{"compound": "BC2CsF8", "space_group": "P21/m, #11", "system": "(010) surface plane, t_film = 11.3 Å", "method": "N12", "electron affinity [eV]": 1.3}
{"compound": "MgO4SnZn2", "space_group": "Cm, #8", "system": "(010) surface plane, t_film = 6.7 Å", "method": "HSE12", "electron affinity [eV]": 1.8}
{"compound": "Cu3Nb2O8", "space_group": "P-1, #2", "system": "(010) surface plane, t_film = 14.4 Å", "method": "DFT-r2SCAN", "remark": "not the ground state", "electron affinity [eV]": 3.3}
{"compound": "Cl2CrO2Tl", "space_group": "Pmm2, #25", "system": "nanosheet, layer number N = 1", "method": "DFT (LDA)", "remark": "doubtful", "electron affinity [eV]": 5.9}
{"compound": "SbAt3", "space_group": "R-3", "system": "sheet, 3 layers", "method": "optB88-vdW", "electron affinity [eV]": 4.3}
{"compound": "stannite CdCu2SiTe4", "system": "(100) surface plane, t_film = 12.2 Å", "method": "DFT (LDA)", "electron affinity [eV]": 4.8}
{"compound": "Cs4O4Rh", "space_group": "C2/m, #12", "system": "(010) surface plane, t_film = 13.2 Å", "method": "DFT-PBEsol", "electron affinity [eV]": 3.1}
{"compound": "beta-RbCrCl3", "space_group": "C2/m", "system": "(110) surface, 12.0 Å film", "method": "r2SCAN+rVV10", "remark": "not the ground state", "electron affinity [eV]": 2.8}
{"compound": "SiP", "space_group": "R-3m", "system": "sheet, 2 layers", "method": "mTASK", "electron affinity [eV]": 3.6}
{"compound": "RuInO4", "space_group": "P2/c", "system": "(001) surface, 10.4 Å film", "method": "DFT-HSE06", "remark": "not the ground state", "electron affinity [eV]": 5.0}
{"compound": "ZnSiO3", "space_group": "Pnc2", "system": "(010) surface, 10.8 Å film", "method": "DFT-HSE06", "electron affinity [eV]": 3.2}
{"compound": "Pb3SSe2", "space_group": "C2/c, #15", "system": "(010) surface plane, t_film = 12.8 Å", "method": "DFT-HSE06", "electron affinity [eV]": 3.3}
{"compound": "ordered Ga0.6Al0.4P0.8Sb0.2", "space_group": "R3m, #160", "system": "(11-20) surface plane, t_film = 5.9 Å", "method": "r2SCAN+SOC", "electron affinity [eV]": 4.9}
{"compound": "SnGeO4", "space_group": "Pmmm", "system": "(100) surface, 7.6 Å film", "method": "DFT-PBEsol", "electron affinity [eV]": 6.2}
{"compound": "Bi2IInS4", "space_group": "C2/m, #12", "system": "(010) surface plane, t_film = 3.9 Å", "method": "DFT-r2SCAN", "electron affinity [eV]": 4.0}
{"compound": "F4NbOTl", "space_group": "C2, #5", "system": "(100) surface plane, t_film = 4.6 Å", "method": "DFT-r2SCAN", "electron affinity [eV]": 3.8}
{"compound": "As4In2Sr3", "space_group": "C2/m, #12", "system": "(110) surface plane, t_film = 12.1 Å", "method": "DFT-HSE06", "electron affinity [eV]": 2.5}
{"compound": "ordered CdS0.8Se0.2", "space_group": "R-3m, #166", "system": "(11-20) surface plane, t_film = 3.8 Å", "method": "DFT-HSE06", "electron affinity [eV]": 4.0}
{"compound": "AgF6K", "space_group": "R-3m, #166", "system": "(11-20) surface plane, t_film = 3.8 Å", "method": "DFT-r2SCAN", "electron affinity [eV]": 8.0}
{"compound": "ordered AlP0.4As0.2Sb0.4", "space_group": "R3m, #160", "system": "(11-20) surface plane, t_film = 6.1 Å", "method": "DFT-HSE06", "electron affinity [eV]": 4.8}
{"compound": "BaN4WZr", "space_group": "P21/m, #11", "system": "(110) surface plane, t_film = 8.0 Å", "method": "r2SCAN+SOC", "remark": "doubtful: the cells may differ in a second way, such as a distortion that only some of them made, so their differences needn't come from the stated change", "electron affinity [eV]": 1.7}
{"compound": "GaP", "space_group": "P42/mnm", "system": "(001) surface, 7.7 Å film", "method": "MVS", "electron affinity [eV]": 3.9, "observed": "GaP (cubic, F-43m): electron affinity = 3.8 eV"}
{"compound": "Hf3TiS4Se4", "space_group": "Pm", "system": "sheet, 2 layers", "method": "r2SCAN+D3(BJ)", "electron affinity [eV]": 5.4}
{"compound": "HfO8SiSn2", "space_group": "Immm, #71", "system": "(001) surface plane, t_film = 10.0 Å", "method": "DFT-HSE06", "electron affinity [eV]": 4.7}